Calculated properties

crystal  symmetry  case  method  remark  computed band gap [eV]
Ti2Ta2GeSi  P4mm  -  HSE06  -  0.0
CaMnO2  Pmmn  superlattice, 4/4 stacking  HSE06  not the ground state  2.5
TiNbCo4  F-43m  1 + 1 superlattice  WC  -  0.0
La2ZrTiSi2  P-4m2  -  BEEF-vdW  -  0.0
SnPbO2  Pbcm  superlattice, 2/2 stacking  evGW0@PBEsol  -  2.1
BaSr3In4As4  I4mm  -  r2SCAN  -  0.0
HfPdRuCu  P4/mmm  superlattice, 2/2 stacking  r2SCAN  -  0.0
ZnHg2SSe2  Cmc2_1  -  LDA  -  0.0